Computed values

C<sub>6</sub>H<sub>12</sub>FeN<sub>8</sub>O<sub>8</sub> in No. 2 by r²SCAN+rVV10 -> electron effective mass 1.90 m_e
Ti<sub>2</sub>Ni<sub>2</sub>PtCuAl<sub>2</sub> in No. 115 by DFT (r2SCAN) -> 3d-projected local density of states at the Fermi level per eV per titanium atom 0.91, 3d-projected local density of states at the Fermi level per eV per nickel atom 0.68, 5d-projected local density of states at the Fermi level per eV per platinum atom 0.37, 3d-projected local density of states at the Fermi level per eV per copper atom 0.092, 3p-projected local density of states at the Fermi level per eV per aluminum atom 0.25